At the DD-PBE0 on HSE06 geometries level, the Au-H pair (Au_Si–H_i) in Si (charge -1, spin 1/2, about C1 symmetry, nucleus: Au with 1 H at 1.62 Å and 4 Si at 2.39 to 2.45 Å, part of the defect, 2.45 Å from the atom with the most spin) shows a net spin on the atom (in its Voronoi cell) of 0.153 electrons.
According to HSE06 hybrid DFT, Fe on Si's site in 4H-SiC (P63mc) (4H polytype, charge +2, spin 1, on the hexagonal site of Si, about C3v symmetry, nucleus: Si with 4 C at 1.88 to 1.89 Å, 5.33 Å from the atom with the most spin, mean of 9 alike) (remark: may be spin-contaminated) has a net spin on the atom (in its Voronoi cell) of 0.001 electrons and a net p spin on the atom (in its PAW sphere) of 0.001 electrons.
According to r²SCAN on HSE06 geometries, Cr incorporated on the Hf sublattice in monoclinic HfO2 (No. 14) (charge 0, spin 1, about C1 symmetry, nucleus: O with 1 Cr at 1.81 Å and 2 Hf at 2.21 to 2.23 Å, 1.81 Å from the atom with the most spin) has a net spin on the atom (in its Voronoi cell) of -0.050 electrons.
According to HSE06 hybrid DFT, Mg incorporated on the Si sublattice in beta-Si3N4 (charge -1, spin 1/2, about Cs symmetry, nucleus: Si with 4 N at 1.72 to 1.74 Å, 1.74 Å from the atom with the most spin, mean of 2 alike) has a net spin on the atom (in its Voronoi cell) of 0.004 electrons, a net s spin on the atom (in its PAW sphere) of -0.003 electrons, a net p spin on the atom (in its PAW sphere) of -0.006 electrons and a net d spin on the atom (in its PAW sphere) of 0.007 electrons.
According to PBEsol on HSE06 geometries, B on Si's site next to Ge on Si's site in alpha-quartz SiO2 (P3221) (charge 0, spin 1/2, about C1 symmetry, nucleus: Si with 4 O at 1.61 to 1.62 Å, 3.92 Å from the atom with the most spin) has a net spin on the atom (in its Voronoi cell) of 0.000 electrons.
According to DD-PBE0 on HSE06 geometries, N incorporated on the O sublattice in C-type Y2O3 (charge +2, spin 1/2, about C1 symmetry, nucleus: Y with 5 O at 2.20 to 2.27 Å and 1 N at 2.30 Å, 2.3 Å from the atom with the most spin) has a net spin on the atom (in its Voronoi cell) of -0.005 electrons.